Calculated properties

orthorhombic TiNb₆Ge (Amm2, No. 38) by MACE-MPA-0 (machine-learned potential) → bulk modulus 170 GPa
tetragonal ScPt₆Cd (P4/mmm, No. 123) by HSEsol → bulk modulus 234 GPa
Sc3Rh2Pt (P4/mmm) by PET-OMAD-S (machine-learned potential) → bulk modulus 140 GPa
rhombohedral BaTl₂Se₂O₈ (R3̄m, No. 166) by hybrid DFT (HSE06) → bulk modulus 23 GPa
Hf6HgBi2 (P-62m) by SevenNet-l3i5 (machine-learned potential) (remark: doubtful: it relaxed to a cell whose proportions differ from the given one's by over 8%) → bulk modulus 115 GPa
Ba3Zn2Ge2 (Immm) by PET-MAD-S 1.6 (machine-learned potential) → bulk modulus 34 GPa
rock-salt HfC (Fm-3m) by MACE-MPA-0 (machine-learned potential) → bulk modulus 288 GPa [experiment: bulk modulus 242 GPa (B1 NaCl, 298 K)]
cubic LiVPtHg (F4̄3m, No. 216) by hybrid DFT (HSE06) → bulk modulus 147 GPa
orthorhombic MgCrMn₂B₄ (Pmmm, No. 47) by hybrid DFT (HSE06) → bulk modulus 210 GPa
cubic LiMgPtBi (F4̄3m, No. 216), on the lattice of LiMgPtSb by DFT (r2SCAN) → bulk modulus 116 GPa
monoclinic Pd₂NiSn₄ (C2/m, No. 12) by MACE-MPA-0 (machine-learned potential) → bulk modulus 72 GPa
tetragonal LiAlS₂ (I4̄2d, No. 122) by vdW-DF3-opt1 → bulk modulus 49 GPa
tetragonal Nb₇Ni (I4/mmm, No. 139) by MACE-MPA-0 (machine-learned potential) → bulk modulus 188 GPa
Cs2PtBi2 (Cmcm), on the lattice of Cs2PtSb2 by MACE-MPA-0 (machine-learned potential) → bulk modulus 21 GPa
trigonal La₂Au₆Tl (P3̄m1, No. 164) by DFT-PBEsol → bulk modulus 98 GPa
orthorhombic MnCo₃Pd (Imm2, No. 44) by MACE-MPA-0 (machine-learned potential) → bulk modulus 125 GPa